Simulation summary

1. 10^18.45 cm⁻³ Be-doped BAs from growth at 900 °C and anion share 1: VASP (PBEsol with hybrid band edges) log₁₀ of the free-hole density nh in cm⁻³ 18.31, supersaturation (μ − μ_sat) -0.368 eV
2. SnSe, doped with 10^19.6 cm⁻³ Li and 10^20.3 cm⁻³ Ge, grown at 450 °C with anion share 1: VASP (PBEsol) log₁₀ of the free-hole density nh in cm⁻³ 20.04, log10 of the compensating charge density in e/cm³ 13.71, decimal logarithm of the solubility in atoms per cubic centimetre 20.36, supersaturation (μ − μ_sat) -0.190 eV